Computed values

When B₄BaPt₄ in #87 is calculated with GGA-PBE, the cell volume per atom is 14 Å³/atom.